Simulation summary

formula; case; theory; remark; result
clean Mo(110) surface versus an a-SiO2 surface with 4.1 OH groups per nm²; initial uptake of HfI4 with no inhibitor, precursor partial pressure 10 Pa; transition-state theory on optB88-vdW//r²SCAN+rVV10 (no better than guessing on published processes); "r2SCAN+rVV10 missed its lab check on sticking probabilities; first steps on ideal surfaces, not a film's selectivity; one patch of a glass that a learned potential made; the reference surface relaxed to a lower form; the slab has a lower form; this approach missed its lab check on selectivity; uptake on Mo(110) may be too high"; "orders of magnitude by which uptake on Mo(110) is faster than on SiO2 at 150 °C 0.0; orders of magnitude by which uptake on Mo(110) is faster than on SiO2 at 250 °C 0.0; orders of magnitude by which uptake on Mo(110) is faster than on SiO2 at 350 °C 0.0"
an isolated pair of neutral Ga and Lu atoms; lowest electronic state found, head-on collision, by centre-of-mass energy; scalar-relativistic LDA; not checked against measurements; "minimum approach distance at an energy of 1000 eV 0.654 Å; minimum approach distance at an energy of 3000 eV 0.4785 Å"